Simulation summary

PBEsol run on MgSc2Ir in P4/mmm, (110) surface, film thickness 17.6 Å (remark: doubtful) finished: density of states within about 0.2 eV of the Fermi level = 0.664 states/eV per atom
r2SCAN run on Fe2Co2Ni in I4mm, (110) surface, 6.9 Å film finished: density of states within about 0.2 eV of the Fermi level = 0.748 states/eV per atom, spin polarisation near the Fermi level = -56.59 %, largest spin moment on one atom = 3.183 μB
mBEEF run on MgYAl, (10-10) slab, approximately 9 Å thick, with Sc on the outermost Y sites finished: density of states within about 0.2 eV of the Fermi level = 1.024 states/eV per atom
HSE06 run on Sc5RuAu4 in P4/mmm finished: density of states within about 0.2 eV of the Fermi level = 0.455 states/eV per atom
r2SCAN run on Ti3V2C5, (010) slab, with a thickness of about 8 Å finished: density of states within about 0.2 eV of the Fermi level = 0.251 states/eV per atom
PBEsol run on V2Co2Au in P4/mbm, (100) surface, 13.6 Å film (remark: doubtful: the cells may be in different spin or electronic states, so their differences needn't come from the stated change) finished: density of states within about 0.2 eV of the Fermi level = 1.305 states/eV per atom
PBEsol run on Ge2C in I41/amd, (110) surface, film thickness 14.7 Å finished: density of states within about 0.2 eV of the Fermi level = 0.236 states/eV per atom
rev-vdW-DF2 run on Ti2TaGe6 in C222 finished: density of states within about 0.2 eV of the Fermi level = 0.339 states/eV per atom